Calculated properties

Task: estimate the r²SCAN (VASP, relaxed, arrangements: 3) result for the Si⁴⁺–O–Si⁴⁺ diffusion path of phosphorus across site 28 (Si–O–Si = 140°) in a-SiO₂ structure A.
Answer: reaction energy of the hop 0.210 eV

Task: estimate the PET-MAD (a learned potential) result for boron diffusion along the Si²⁺-O-Si³⁺ bridge (site 19, bond angle 148°) in model B of the SiO₂/Si(001) interface at a strain of +3.6%.
Answer: reaction energy of the hop 0.850 eV